Formula, Symmetry, Case, Theory, Remark, Work function [eV], experimental value
bcc Ta(1 1 1) slab, -, 13.3-Å-thick slab, DFT-r2SCAN, -, 3.74, "work function 4 eV (bcc, single crystal, (111) face, thermionic emission)"
trigonal Te(101̄1) slab, "P3₂21, trigonal", 14.8-Å-thick slab, HSE06+D3(BJ), -, 4.76, "Te (hexagonal, P3121): work function 4.95 eV"
WTiO4, I-4m2, "(100) surface, 5.9 Å film", DFT-PBEsol, -, 4.20, -
Ti₂Pd₃(0 0 1) slab, "Cmcm, orthorhombic", 4.6-Å-thick slab, DFT-PBE, "doubtful: the cells may differ in a second way, such as a distortion that only some of them made, so their differences needn't come from the stated change", 4.07, -